Compound  Case  Functional  Remark  Result
gas-phase reaction AsH2(SMe) → AsH2 + SMe  -  CCSD(T)//PBE0-D3(BJ)  not checked against measurements  enthalpy of bond dissociation at 298 K 236.3 kJ/mol
gas-phase reaction SiH3(NsBu2) → SiH2(NsBu2) + H  -  ωB97M-V//PBE0-D3(BJ)  -  enthalpy of bond dissociation at 298 K 374.4 kJ/mol; Gibbs energy change on reaction at 298 K and 1 bar 340 kJ/mol; Gibbs energy change on reaction at 500 K and 1 bar 316 kJ/mol; Gibbs energy change on reaction at 700 K and 1 bar 290 kJ/mol
gas-phase reaction WO2Br2 → WO2Br + Br  -  ωB97M-V//PBE0-D3(BJ)  -  enthalpy of bond dissociation at 298 K 364.4 kJ/mol; Gibbs energy change on reaction at 298 K and 1 bar 320 kJ/mol; Gibbs energy change on reaction at 500 K and 1 bar 290 kJ/mol; Gibbs energy change on reaction at 700 K and 1 bar 260 kJ/mol
the gas-phase reaction LaEt3 → LaEt2 + Et  -  PBE0-D3(BJ)  not checked against measurements  enthalpy of bond dissociation at 298 K 253.5 kJ/mol; molar reaction entropy Δ_rS_m at 298 K and 1 bar 189 J/(mol K)
gas-phase reaction InMe2(NHiPr) → InMe2 + NHiPr  -  CCSD(T)//PBE0-D3(BJ)  not checked against measurements  enthalpy of bond dissociation at 298 K 300.4 kJ/mol
the gas-phase reaction LaCp2Cl → LaCp2 + Cl  -  PBE0-D3(BJ)  not checked against measurements  enthalpy of bond dissociation at 298 K 515.5 kJ/mol; molar reaction entropy Δ_rS_m at 298 K and 1 bar 100 J/(mol K)
gas-phase reaction Bi(NHMe)3 → Bi(NHMe)2 + NHMe  -  PBE0-D3(BJ)  not checked against measurements  enthalpy of bond dissociation at 298 K 205.9 kJ/mol; molar reaction entropy Δ_rS_m at 298 K and 1 bar 180 J/(mol K)
gas-phase reaction ZrF4(C2H4) → ZrF4 + C2H4  -  CCSD(T)//PBE0-D3(BJ)  not checked against measurements  enthalpy of bond dissociation at 298 K 30.3 kJ/mol
gas-phase reaction Zn(triaz)2 → Zn(triaz) + triaz  triaz: 1,3-diisopropyltriazenido  r²SCAN-D4//PBE0-D3(BJ)  not checked against measurements  enthalpy of bond dissociation at 298 K 330.1 kJ/mol
gas-phase reaction TaMe4 → TaMe3 + Me  -  ωB97M-V//PBE0-D3(BJ)  spin-contaminated; a ground state's spin is unsure  enthalpy of bond dissociation at 298 K 300.7 kJ/mol; Gibbs energy change on reaction at 298 K and 1 bar 255 kJ/mol; Gibbs energy change on reaction at 500 K and 1 bar 223 kJ/mol; Gibbs energy change on reaction at 700 K and 1 bar 191 kJ/mol
gas-phase reaction InMe2(SiH3) → InMe(SiH3) + Me  -  ωB97M-V//PBE0-D3(BJ) in PySCF  not checked against measurements  enthalpy of bond dissociation at 298 K 264.7 kJ/mol
the gas-phase reaction B(GeH3)Cl2 → BCl2 + GeH3  -  r²SCAN-D4//PBE0-D3(BJ)  not checked against measurements  enthalpy of bond dissociation at 298 K 311.4 kJ/mol
gas-phase reaction V(O)H3 → V(O)H2 + H  -  ωB97M-V//PBE0-D3(BJ)  not checked against measurements  enthalpy of bond dissociation at 298 K 201.3 kJ/mol; Gibbs energy change on reaction at 298 K and 1 bar 164 kJ/mol; Gibbs energy change on reaction at 500 K and 1 bar 138 kJ/mol; Gibbs energy change on reaction at 700 K and 1 bar 111 kJ/mol
the gas-phase reaction RhCp(CO)(NMe3) → RhCp(NMe3) + CO  -  ωB97M(2)//PBE0-D3(BJ)  not checked against measurements  enthalpy of bond dissociation at 298 K 238.0 kJ/mol
the gas-phase reaction HfF4(AsH3) → HfF4 + AsH3  -  ωB97M(2)//PBE0-D3(BJ)  not checked against measurements  enthalpy of bond dissociation at 298 K 33.6 kJ/mol
gas-phase reaction Cr(iPr-fmd)3 → Cr(iPr-fmd)2 + iPr-fmd  iPr-fmd: N,N'-diisopropylformamidinato  ωB97M(2)//PBE0-D3(BJ)  not checked against measurements  enthalpy of bond dissociation at 298 K 300.9 kJ/mol
gas-phase reaction ZnMe(acac) → Zn(acac) + Me  acac: acetylacetonato  ωB97M-V//PBE0-D3(BJ)  this method missed its lab check  enthalpy of bond dissociation at 298 K 314.8 kJ/mol; Gibbs energy change on reaction at 298 K and 1 bar 272 kJ/mol; Gibbs energy change on reaction at 500 K and 1 bar 241 kJ/mol; Gibbs energy change on reaction at 700 K and 1 bar 210 kJ/mol
gas-phase reaction MoF → Mo + F  -  r²SCAN-D4//PBE0-D3(BJ)  -  enthalpy of bond dissociation at 298 K 468.5 kJ/mol
gas-phase reaction Hf(iBu)Cl3 → HfCl3 + iBu  -  PBE0-D3(BJ)  not checked against measurements  enthalpy of bond dissociation at 298 K 299.9 kJ/mol; molar reaction entropy Δ_rS_m at 298 K and 1 bar 190 J/(mol K)
gas-phase reaction SiHMe(OEt)2 → SiHMe(OEt) + OEt  -  ωB97M(2)//PBE0-D3(BJ)  not checked against measurements  enthalpy of bond dissociation at 298 K 501.1 kJ/mol
the gas-phase reaction GaCl3(CO) → GaCl3 + CO  -  PBE0-D3(BJ)  this method missed its lab check  enthalpy of bond dissociation at 298 K 32.6 kJ/mol; molar reaction entropy Δ_rS_m at 298 K and 1 bar 129 J/(mol K)
gas-phase reaction Al(SiH3)Cl2 → AlCl2 + SiH3  -  ωB97M(2)//PBE0-D3(BJ)  not checked against measurements  enthalpy of bond dissociation at 298 K 293.6 kJ/mol
gas-phase reaction Ta(NEt)I3 → Ta(NEt)I2 + I  -  ωB97M(2)//PBE0-D3(BJ)  -  enthalpy of bond dissociation at 298 K 341.2 kJ/mol
gas-phase reaction SbHMe2 → SbMe2 + H  -  r²SCAN-D4//PBE0-D3(BJ)  -  enthalpy of bond dissociation at 298 K 270.6 kJ/mol